DFT results

Q: What does r²SCAN give for Li2PdPt [P-6m2]?
A: The atomic volume is 13.6 Å^3/atom.